Calculated properties

DFT (PBEsol) predicts that ordered NiSi₀.₂₅Ge₀.₇₅ (Pm) (biaxially strained by +1.5% in the (010) plane) has a density of states within about 0.2 eV of the Fermi level of 0.285 states/eV per atom and a mean in-plane stress, positive in tension of 2.365 GPa.
DFT (PBEsol) predicts that PdPtBi₂O₈ (P2/m) has an energy of formation of -0.8 eV per atom.
rVV10 gives C₂₆H₂₆Br₂N₂Te₃ (P1̄) (remark: doubtful: the result may have an error that comes from the set-up or the analysis) a mean electron mass of 1.68 electron masses.
CHGNet 0.3.0+D3(BJ) (machine-learned potential) predicts that Sc₂In₂Al₃N₇ (Cm) has a volume of 10 Å³ per atom.
SG4 predicts that Ba₃ZnS₄ (R3̄c) has a hole mass (harmonic mean over directions) of 0.615 m_e.
r2SCAN meta-GGA gives Ti₆Nb₃FeCo₂ (Cmmm) a net moment of 0.1 μB per atom.
HSE06 hybrid DFT predicts that Ba₄BiTe₂Br (I4/mmm) has a density of 5.218 g/cm³, a mean distance to the nearest neighbour of 3.478 Å, a lattice constant a of 7.015 Å, a lattice constant c of 14.14 Å and a mean distance from the Bi site to its 6 nearest neighbours of 3.481 Å.
r2SCAN meta-GGA gives Ca₂MgRhO₆ (R3̄) (fixed Sr₂MgRhO₆ cell) a largest spin moment on one atom of 1.487 μB.
r2SCAN meta-GGA predicts that TiRuRhAl (F4̄3m) has a bulk modulus of 227 GPa.
DD-PBE0 predicts that C₄H₅NO₄Se (P1̄) (+0.8% uniaxial deformation along [010]) has a calculated band gap of 5.6 eV.
DFT (PBEsol) predicts that lutetium orthotantalate (Cmc2₁) has a hole mass (harmonic mean over directions) of 1.846 m_e.
DFT (PBEsol) gives Sr₃LaSe₄ (Cmmm) a volume of 29 Å³ per atom.
r2SCAN meta-GGA predicts that ZnIn₄P₄Se (R3m) has a hole mass (harmonic mean over directions) of 0.214 m_e.
r2SCAN meta-GGA gives Co₃AlS₄ (I4̄2m) a net moment of 1.0 μB per atom.
optB88-vdW predicts that Hf₃ZrS₅Te₃ (P3m1) has a calculated band gap of 0.0 eV.
HSE06 hybrid DFT predicts that Au₂AgIn₂Sn (R3m) has a calculated band gap of 0.0 eV.
HSE12 gives Nb₄WCr₃N₄ (Amm2) (+0.5% uniaxial deformation along [100]) a density of states within about 0.4 eV of the Fermi level of 0.257 states/eV per atom.
AK13 gives BaMg₂Si₂O₇ (C2/c) (remark: doubtful) a hole mass (harmonic mean over directions) of 7.190 m_e.
DFT (PBEsol) gives Sr₄PdAu₃ (Pmm2) an energy of formation of -0.7 eV per atom.
CHGNet 0.3.0 (machine-learned potential) gives TiCoSi (Pnma) (-1% uniaxial deformation along [100]) a volume of 13 Å³ per atom.
r2SCAN meta-GGA gives Zr3TaSb2As2 (P-6m2) a density of 8.100 g/cm³, a mean distance to the nearest neighbour of 2.719 Å, a lattice constant a of 3.924 Å, a lattice constant c of 26.08 Å and a mean distance from the Ta site to its 6 nearest neighbours of 2.732 Å.
r2SCAN meta-GGA gives CoAgRu₆ (P2/m) a density of states within about 0.2 eV of the Fermi level of 0.955 states/eV per atom, a spin polarisation near the Fermi level of -8.95 % and a largest spin moment on one atom of 2.040 μB.
HSE06 hybrid DFT predicts that TiAg (R3̄m) has a calculated band gap of 0.0 eV.
MS-PBEl gives Mg₄GaSn₅ (P4/mmm) an energy of formation of -0.1 eV per atom.